NaAg3ZrSe4 in P-43m, (111) in-plane biaxial strain of -2%
functional: r2SCAN
average volume per atom: 28 Å³ per atom

Sr2RhZn in Amm2
functional: PBEsol
average volume per atom: 27 Å³ per atom